With LAK ΔSCF on r²SCAN geometries, we obtain for an O atom (neighbours Ga at 1.81 Å (which has 4 O), Ga at 2.01 Å (4 O), In at 2.11 Å (4 O); 2.4 Å from the defect) at interstitial H (charge -1; as H on metal; nearest metals Ga at 1.6 Å, In at 2.2 Å, Zn at 2.6 Å, Zn at 2.7 Å and Ga at 3.6 Å) in In-Ga-Zn oxide (amorphous, 1:1:2 metal atomic ratio) (remark: not checked against measurements; a learned potential made the glass; usually not the lowest form at this charge; includes a lasting rearrangement of the glass; without the cell's charged background, about 0.2 eV higher per unit of positive charge) a core-level O 1s binding-energy shift (relative to its element's mean in the defect-free film) of 0.04 eV. Calculations on the reaction O-AlH2(NMe3)* + H2O → O-AlH(OH)(NMe3)* + H2 (co-reactant's ligand exchange; following O-H* + AlH3(NMe3) → O-AlH2(NMe3)* + H2; the grafted Al is bonded to one O of the surface) on α-cristobalite SiO2(101) with 4.9 single silanols per nm² (1.63 nm² cell) with r²SCAN+rVV10 (remark: this method missed its lab check on barriers; a higher saddle may lie on the way) yield an activation barrier (from the adsorbed state) of 0.45 eV, a transition-state energy (relative to the separated reactants) of -0.34 eV and a reverse barrier (from the adsorbed products) of 1.32 eV. Calculations on Ir at an interstitial site (Ir(i)) in beta-silicon nitride (in the q = -3 charge state) with r2SCAN (remark: such values missed their lab check) yield an initial-state N 1s binding-energy shift from the perfect crystal (one atom 2.6 Å from the defect's centre) of -1.04 eV, an initial-state N 1s binding-energy shift from the perfect crystal (one atom 2.7 Å from the defect's centre) of -0.66 eV, an initial-state N 1s binding-energy shift from the perfect crystal (one atom 2.8 Å from the defect's centre) of -2.26 eV, an initial-state N 1s binding-energy shift from the perfect crystal (mean over 2 atoms 2.9 Å from the defect's centre) of -2.12 eV, an initial-state N 1s binding-energy shift from the perfect crystal (mean over 2 atoms 3.0 Å from the defect's centre) of -1.69 eV and an initial-state N 1s binding-energy shift from the perfect crystal (mean over 2 atoms 3.2 Å from the defect's centre) of -0.92 eV. With r²SCAN+rVV10, we obtain for wz-AlN:Ga,La with 12.5% Ga and 12.5% La as percentages of all cation sites (zero stress, single Al36Ga6La6N48 SQS, homogeneous polarization switching via the nonpolar h-BN-like phase) (remark: not checked against measurements) a switching barrier of 309.0 meV per formula unit, an energy of the reversed state relative to the start, with the dopants left in place of 2.7 meV per formula unit and a spontaneous polarization (half the charge switched along c) of 125.4 μC/cm². Calculations on CO adsorbed at the bare (110) facet of GaP (molecular adsorption, coverage 0.80 nm⁻²) with RPBE-D3//r²SCAN+rVV10 (remark: the same calculation in r2SCAN+rVV10 missed its lab check) yield an adsorption energy (negative if bound) of -0.35 eV. With HSE06 on r²SCAN+rVV10 geometries, we obtain for antipolar orthorhombic (Pbca) Hf0.5Zr0.5O2 with Ba on 3.12% of the cation sites and compensating vacancies on 1.56% of the O sites (clamped to the polar phase's (111) plane at -2% biaxial strain, in its own lowest orientation, one quasi-random Zr16Hf15BaO63 cell) (remark: not checked against measurements) an energy relative to the polar Pca21 film of -25.3 meV per formula unit. With PBEsol, we obtain for a random distribution of Ge on the Ru sublattice of ruthenium (Ru) [P63/mmc, #194] (6.2 defects per 100 lattice sites) a shortest distance from Ge to the nearest Ge of 2.81 Å, a shortest distance from Ge to the nearest Ru of 2.56 Å and a shortest distance from Ru to the nearest Ru of 2.57 Å. With PW6B95-D3(BJ)//ωB97X-D3(BJ), we obtain for the RhCl3·(CH3)3CNH2 adduct preceding gas-phase protolysis to Rh((CH3)3CNH)Cl2 and HCl (calculated as a singlet) (remark: not checked against measurements; a ground state's spin is unsure) an enthalpy at 298 K relative to the separated reactants of -176.3 kJ/mol.